r2SCAN+rVV10 run on monoclinic C2H5IN6PbS (P2_1/c) finished: CBM effective mass = 2.70 m_0
r2SCAN+rVV10 run on KBe2PuCl8 (R-3) finished: CBM effective mass = 31.00 m_0